Simulation summary

Crystal; Space group; Case; Theory; Result
KNbO3; P4mm; -; GW (G0W0 from PBEsol); computed smallest direct gap 3.753 eV
Hf3ZrO8; Amm2; biaxially strained by +0.75% in the (001) plane; PET-OMat-S+D3(BJ) (machine-learned potential); "energy relative to the unstrained cell 2.225 meV/atom; mean in-plane stress, positive in tension 4.239 GPa"